First-principles data

Formula, Space group, Case, Theory, Remark, Result
Ta₂MoHg, Fm-3m, -, DFT-PBE, -, volume per atom 18 Å^3/atom
CaF2-type CoSi₂, -, "under biaxial strain of -1.5% in the (111) plane, other dimensions fixed", SevenNet-l3i5 (machine-learned potential), -, strain energy 7.561 meV per atom; mean in-plane stress σ∥ (positive = tensile) -6.501 GPa
Y2InVO7, Cm, -, DFT-PBEsol, -, D_calc 4.489 g cm⁻³; mean nearest-neighbour distance 1.907 Å; lattice parameter along the a axis 6.927 Å; cell parameter along the b axis 9.405 Å; c-axis lattice parameter 5.297 Å; lattice parameter β (conventional cell) 102.4 °
TiTaC₂, R-3m, with the lattice vectors of ZrTaC₂, revPBE, -, DOS within ~0.2 eV of EF 0.346 states/eV per atom; average Fermi velocity 6.022 10⁵ m/s
LaNbO4, I41/a, "+2% biaxial strain in the (001) plane, other dimensions held", DFT-PBE, doubtful, electron band mass 3.76 m_0
Sc₂InAl₃Mg₃O₁₂, Cm, biaxially strained by +1.5% in the (001) plane, DFT-r2SCAN, doubtful, mh* (harmonic average over directions) 2.336 m_0
Si₃C, P-4m2, "under biaxial strain of +3.6% in the (001) plane, other dimensions fixed", Tersoff (force field), -, strain energy 35.81 meV per atom; mean in-plane stress σ∥ (positive = tensile) 10.33 GPa
ordered Sn₀.₃₇₅Si₀.₆₂₅, R3m, -, MACE-MPA-0 (machine-learned potential), -, bulk modulus K 71 GPa